SCAN+rVV10 predicts that AlGaSc₃N₅ in Imm2 has a hole effective mass (harmonic mean over directions) of 0.435 m₀.